DFT results

formula & symmetry & case & measured & theory & remark & result \\
\hline
tetragonal Ta6MoFe & I4/mmm & - & - & DFT-r2SCAN & - & formation energy from the elements -0.1 eV/atom \\
orthorhombic Tb2Rh3Sn5 & Cmc2_1 & - & - & DFT-r2SCAN & - & incompressibility 110 GPa \\
LiSbF6 & R-3 & - & - & DFT-HSE06 & or more & HSE06 minimum direct CB1–CB2 splitting near the CBM 3 eV; HSE06 minimum same-k energy spacing from the lowest conduction band to the next near the conduction band minimum (up to 5 eV) 5.00 eV \\
rhombohedral GaVF6 & R-3 & - & - & r2SCAN+rVV10 & - & volume 12 A^3/atom \\
SrNb6O16 & Cm & - & - & DFT-HSE06 & - & volume 13 A^3/atom \\
tetragonal Ag3GeTe4(0 0 1) surface & I-42m & - & - & r2SCAN+rVV10 & - & work function 5.4 eV \\
Ti8O13 & R-3 & - & - & DFT-r2SCAN & - & ion-clamped dielectric constant (r²SCAN) 23.71 \\
α-lithium oxide & - & - & density = 2.02 g/cm³, cohesive energy = 4.16 eV per atom & DFT-r2SCAN & - & ρ_calc 2.08 g/cc; formation energy ΔE_cp relative to the most competing phases -734 meV atom⁻¹; crystal binding energy relative to isolated atoms 3.98 eV/atom \\
IrVO5 & C2/c & temperature: 300 & - & Boltzmann equation in PET-OMat, on a structure that the potential relaxed and DFT didn't & without scattering by electrons or spins & MLIP-based phonon thermal conductivity in the b direction at 300 K from Boltzmann transport theory 4.21 W/m-K; MLIP-based BTE lattice thermal conductivity along c at 300 K 9.51 W/m-K \\
baryte (barium sulfate) & - & - & thermal conductivity = 1.33 W/(m K) (barite, polycrystal, 298 K) & DFT-r2SCAN & - & aa component of the lattice thermal conductivity tensor at 300 K (BTE with r2SCAN force constants) 0.93 W/m-K; κ_ph(300 K) parallel to b from the Peierls–Boltzmann equation at the r²SCAN level 0.80 W/m-K; lattice thermal conductivity along [001] at 300 K obtained by solving the BTE with r2SCAN force constants 0.79 W/m-K; phonon mean free path at 50% cumulative lattice thermal conductivity at 300 K (BTE, r2SCAN) 4.8 nm; r2SCAN-BTE orientationally averaged lattice thermal conductivity at 300 K in the isotopically pure limit 0.84 W/m-K; τ_4ph⁻¹/τ_tot⁻¹ for heat-carrying modes (r2SCAN-BTE, T = 300 K) 44.2 % \\
Zn2Ge3O8 & C2/m & - & Zn2Ge3O8 (ordered spinel, P4332): density = 5.72 g/cm³ (X-ray density) & DFT-r2SCAN & - & ρ_calc 5.83 g/cc; formation energy ΔE_cp relative to the most competing phases 35 meV atom⁻¹; crystal binding energy relative to isolated atoms 4.62 eV/atom \\
CsCuO & I4/mmm & - & - & DFT-r2SCAN & without LO-TO splitting & top zone-centre optical mode 600 1/cm \\
tetragonal CuBe2GaTe4 & I-42m & temperature: 300 & - & DFT-PBEsol & - & largest eigenvalue of the κ_l tensor at 300 K (Peierls–Boltzmann equation, DFT-PBEsol) 22.62 W/m-K; PBEsol-BTE mean phonon thermal conductivity at 300 K neglecting phonon-isotope scattering 22.74 W/m-K; 4ph share of the total scattering rate of heat-carrying phonons in a PBEsol phonon BTE calculation at 300 K 13.0 %; MFP above which phonons contribute half of κ_L at 300 K from the Boltzmann transport equation with PBEsol 184.1 nm; phonon thermal conductivity in the a direction at 300 K from the BTE with PBEsol force constants 22.62 W/m-K; lattice thermal conductivity along the b axis at 300 K from the Boltzmann transport equation with PBEsol 22.62 W/m-K \\
hexagonal Zr3Co3Sb3H2 & P-62m & - & - & r2SCAN+DMFT at 600 K with no U on the anions and a fixed double counting, paramagnetic, from the conductivity under 0.5 eV & - & plasma energy from the DMFT conductivity integrated up to 0.5 eV 3.00 eV \\
scheelite-type neodymium arsenate & - & - & - & DD-r2SCANH & 4f levels left out & theoretical E_g 7.6 eV \\
hexagonal Ca3Gd2Bi3 & P6_3/mcm & - & - & DFT-r2SCAN & - & incompressibility 41 GPa \\